compound  case  functional  remark  E_def(surface) [eV]  adsorbate preparation energy [eV]  interaction energy between the distorted adsorbate and distorted surface [eV]  nonlocal dispersion contribution to the adsorption energy [eV]  change in zero-point energy upon adsorption [eV]  highest normal-mode wavenumber of the adsorbate in the harmonic approximation [cm-1]
MoCl5 adsorbed on an α-cristobalite SiO2(101) slab carrying 4.9 Si-CH3 per nm²  coverage 0.61 × 10¹⁴ cm⁻², molecular state  r²SCAN+rVV10  at best metastable, as a reacted form is lower in r2SCAN+rVV10  0.03  0.01  -0.42  -0.32  0.02  449